Computed values

* Zr2VCr (R-3m): LDA (remark: doubtful: it includes the strain energy of another functional's geometry) E_form 0.3 eV atom⁻¹